First-principles data

orthorhombic Cr2B3 (space group Cmcm), +2.4% shear strain between [100] and [001]; DFT (PBEsol); density of states within about 0.2 eV of the Fermi level 0.631 states/eV per atom; energy relative to the unstrained cell 3.293 meV/atom; shear stress 5.756 GPa
tetragonal PbSnBeSe3 (space group I4mm); DFT (PBEsol); density of states within about 0.2 eV of the Fermi level 0.103 states/eV per atom
SrCaCo4C4 (space group I422); r2SCAN meta-GGA; density of states within about 0.2 eV of the Fermi level 0.518 states/eV per atom
tetragonal MoGaOF2 (space group P4/mmm); vdW-DF-cx; density of states within about 0.2 eV of the Fermi level 0.586 states/eV per atom
orthorhombic Hf7In (space group Cmmm), at 3 GPa; DFT (PBEsol); density of states within about 0.2 eV of the Fermi level 1.071 states/eV per atom
monoclinic Ni3Cu7 (space group C2/m); SOGGA11; density of states within about 0.2 eV of the Fermi level 0.616 states/eV per atom
tetragonal Ni5In2Pb (space group I4/mmm); SCAN; density of states within about 0.2 eV of the Fermi level 0.604 states/eV per atom
YAg2Si2 (space group I4/mmm); r2SCAN meta-GGA; density of states within about 0.2 eV of the Fermi level 0.196 states/eV per atom; shear modulus (Hill average) 56.81 GPa; Young's modulus (Hill average) 144.7 GPa; elastic constant C11 168.0 GPa; elastic constant C12 69.58 GPa; elastic constant C13 75.52 GPa
monoclinic iridium monosilicide (space group P2_1/c), +2.4% biaxial strain in the (001) plane, other dimensions held; r2SCAN+SOC; density of states within about 0.2 eV of the Fermi level 0.096 states/eV per atom
orthorhombic Ta4IrCd3 (space group Pmmm); N12; density of states within about 0.2 eV of the Fermi level 0.592 states/eV per atom
orthorhombic TaMo6 (space group Fmmm); MS-PBEl; density of states within about 0.2 eV of the Fermi level 0.494 states/eV per atom
ScIrRuB2 (space group I-4m2); r2SCAN meta-GGA; density of states within about 0.2 eV of the Fermi level 0.323 states/eV per atom; shear modulus (Hill average) 93.93 GPa; Young's modulus (Hill average) 240.8 GPa; elastic constant C11 333.8 GPa; elastic constant C12 130.5 GPa; elastic constant C13 138.4 GPa
monoclinic TaMnAu6 (space group C2/m); r2SCAN meta-GGA; density of states within about 0.2 eV of the Fermi level 0.399 states/eV per atom; spin polarisation near the Fermi level -12.92 %; shear modulus (Hill average) 38.95 GPa; Young's modulus (Hill average) 108.3 GPa; largest spin moment on one atom 4.417 μB; Poisson's ratio (Hill average) 0.390
PdPtZnTe6 (space group P312); MS-B86bl; density of states within about 0.2 eV of the Fermi level 0.461 states/eV per atom
rhombohedral Ni2AuSn4 (space group R-3m), at 16 GPa; r2SCAN+rVV10; density of states within about 0.2 eV of the Fermi level 0.255 states/eV per atom
orthorhombic Ru2PtPdNi4 (space group Pmm2); mBEEF; density of states within about 0.2 eV of the Fermi level 1.558 states/eV per atom
monoclinic CuHgF5 (space group C2/m); optB86b-vdW; density of states within about 0.2 eV of the Fermi level 0.262 states/eV per atom; spin polarisation near the Fermi level 27.79 %; largest spin moment on one atom 0.596 μB
tetragonal CuFe2CoNi (space group P4mm); HISS; density of states within about 0.2 eV of the Fermi level 0.309 states/eV per atom; spin polarisation near the Fermi level -42.52 %; largest spin moment on one atom 3.183 μB
cubic Fe2MnPd (space group Fm-3m); DFT-LDA; density of states within about 0.2 eV of the Fermi level 1.500 states/eV per atom; mean Fermi velocity 1.790 10⁵ m/s; spin polarisation near the Fermi level -16.18 %; largest spin moment on one atom 2.715 μB
cubic WNi7 (space group Fm-3m), +2.4% uniaxial strain along [111]; DFT (PBEsol); density of states within about 0.2 eV of the Fermi level 1.142 states/eV per atom; spin polarisation near the Fermi level -14.89 %; energy relative to the unstrained cell 7.061 meV/atom; uniaxial stress, positive in tension 8.352 GPa
cubic Ti2MoNi (space group Fm-3m); DFT (PBEsol); density of states within about 0.2 eV of the Fermi level 0.533 states/eV per atom; mean Fermi velocity 3.451 10⁵ m/s
Ti4N3SO (space group Cm), +0.8% biaxial strain in the (001) plane; r2SCAN meta-GGA; density of states within about 0.2 eV of the Fermi level 0.404 states/eV per atom; energy relative to the unstrained cell 1.713 meV/atom; mean in-plane stress, positive in tension 3.113 GPa
orthorhombic ScCu3O6 (space group Cmmm), -1.5% uniaxial strain along [010]; optB88-vdW; density of states within about 0.2 eV of the Fermi level 0.673 states/eV per atom
monoclinic Sn2CdHgSe4 (space group P2/m); r2SCAN meta-GGA; density of states within about 0.2 eV of the Fermi level 0.168 states/eV per atom